Within B3LYP-D4/C-PCM with no outer waters, IrCl4(H2O)2⁻ (aq) (octahedral, singlet) is found to have a shortest bond distance d(Ir–Cl) of 2.352 angstrom, a length of the longest iridium–chlorine bond of 2.394 angstrom and a r(Ir–O_water) of 2.137 angstrom.

Within B3LYP-D4/C-PCM with no outer waters, [IrCl3(H2O)3]+ (solvent: water) (octahedral, doublet) is found to have a shortest bond distance d(Ir–Cl) of 2.266 angstrom, a length of the longest iridium–chlorine bond of 2.304 angstrom, a shortest Ir–OH2 bond length of 2.079 angstrom and a longest Ir–O(aqua) distance of 2.111 angstrom.